Task: estimate the vdW-DF2 result for HfF4 adsorbed on bare TiN(100) (coverage 0.86 per nm², intact) (remark: the same calculation in r2SCAN+rVV10 missed its lab check).
Answer: adsorption energy (negative if bound) -2.40 eV

Task: estimate the HSE06-D3//r2SCAN+rVV10 result for TeEt2 adsorbed on α-cristobalite SiO2(101) with 4.9 single silanols per nm² (coverage 0.61 × 10¹⁴ cm⁻², molecular state) (remark: the same calculation in r2SCAN+rVV10 missed its lab check).
Answer: adsorption energy (negative if bound) -0.82 eV

Task: estimate the rev-vdW-DF2//r2SCAN+rVV10 result for HfCp(NMe2)3 adsorbed on hydroxylated monoclinic HfO2(-111), with 2.3 terminal OH, 2.3 bridging OH and 2.3 H2O per nm² (coverage 0.76 × 10¹⁴ cm⁻², molecular state) (remark: not checked against measurements).
Answer: adsorption energy (negative if bound) -0.87 eV

Task: estimate the r2SCAN+rVV10//rev-vdW-DF2 result for MoOCl4 adsorbed on Mo(110) (remark: the same calculation in rev-vdW-DF2 missed its lab check; some starts fell apart, so it may be short-lived).
Answer: adsorption energy (negative if bound) -6.79 eV and formation energy (against Mo(s), HCl(g), H2O(g) and H2(g)) -7.48 eV

Q: What does ωB97M-V//r2SCAN+rVV10 give for HfI4/Si(100)-(2×1)-H (one H bonded to each dimer atom) (coverage 0.85 × 10¹⁴ cm⁻², molecular state) (remark: not checked against measurements)?
A: The adsorption energy (negative if bound) is -0.63 eV.

Task: estimate the vdW-DF2 result for HNEtMe adsorbed on Ru(0001), with a quarter layer of O in hcp hollows (2×2) (coverage 0.99 per nm², intact) (remark: not checked against measurements).
Answer: adsorption energy (negative if bound) -1.16 eV

Q: What does RPBE-D3//r2SCAN+rVV10 give for trimethyl(pyrrolidino)silane adsorbed on amorphous Si3N4 with 4.3 NH2 and 4.3 NH per nm² (coverage 0.86 × 10¹⁴ cm⁻², molecular state) (remark: not checked against measurements; one small patch, and a learned potential made the glass; the surface is metastable, as it has a lower form)?
A: The adsorption energy (negative if bound) is -0.85 eV.

Task: estimate the rev-vdW-DF2 result for adsorbed Rh(CH2CHCH2)3 on the Si-terminated (011) surface of MnP-type RhSi (axis convention b < a < c) (remark: this method missed its lab check).
Answer: adsorption energy (negative if bound) -1.28 eV and formation energy (against Rh(s), CH4(g) and H2(g)) 9.16 eV

Task: estimate the r2SCAN+rVV10 result for BuOH adsorbed on hydroxylated anatase TiO2(001), with 4.7 terminal OH per nm² (coverage 0.78 per nm², intact) (remark: not checked against measurements; the real surface's reconstruction is left out).
Answer: adsorption energy (negative if bound) -1.02 eV

Task: estimate the HSE06-D3//r2SCAN+rVV10 result for SiCl4 adsorbate on a hydroxylated monoclinic ZrO2(001) surface with a bridging OH coverage of 7.5 per nm² (coverage 0.93 × 10¹⁴ cm⁻², molecular state) (remark: not checked against measurements).
Answer: adsorption energy (negative if bound) -1.85 eV

Task: estimate the ωB97M-V//r2SCAN+rVV10 result for O3 on GaN(0001), top Ga atoms three-quarters NH2-terminated and one-quarter NH3-terminated (coverage 0.95 × 10¹⁴ cm⁻², molecular state) (remark: not checked against measurements; the slab has an unscreened polarization field; at best metastable, as a reacted form is lower in r2SCAN+rVV10).
Answer: adsorption energy (negative if bound) -0.08 eV

Q: What does r2SCAN+rVV10 give for acetylacetone (enol) adsorbed on bare cubic TaN(100), distorted (coverage 0.65 × 10¹⁴ cm⁻², molecular state) (remark: this method missed its lab check; the thin slab distorts; the surface is metastable, as it has a lower form; at best metastable, as a reacted form is lower in r2SCAN+rVV10)?
A: The adsorption energy (negative if bound) is -3.41 eV.

Q: What does ωB97M-V//r2SCAN+rVV10 give for CH3 adsorbed at the bare (0001) face of α-Al2O3 (coverage 0.73 × 10¹⁴ cm⁻², molecular state) (remark: not checked against measurements)?
A: The adsorption energy (negative if bound) is -0.57 eV.

Task: estimate the ωB97M-V//r2SCAN+rVV10 result for O2 adsorbed on hydroxylated wurtzite ZnO(10-10), with 3.0 terminal OH, 3.0 bridging OH and 3.0 H2O per nm² (coverage 0.75 × 10¹⁴ cm⁻², molecular state) (remark: not checked against measurements).
Answer: adsorption energy (negative if bound) -0.16 eV

Task: estimate the optB88-vdW//rev-vdW-DF2 result for SiF3CH3 on the (111) surface of iridium (remark: the same calculation in rev-vdW-DF2 missed its lab check).
Answer: adsorption energy (negative if bound) -0.39 eV and formation energy (against CH4(g), SiH4(g), HF(g) and H2(g)) -4.41 eV

Q: What does optB88-vdW//rev-vdW-DF2 give for PF3 adsorbed on δ-Ni2Si(100) (b < a < c setting) with Ni termination (remark: the same calculation in rev-vdW-DF2 missed its lab check)?
A: The adsorption energy (negative if bound) is -1.62 eV and the formation energy (against HF(g), PH3(g) and H2(g)) is -3.17 eV.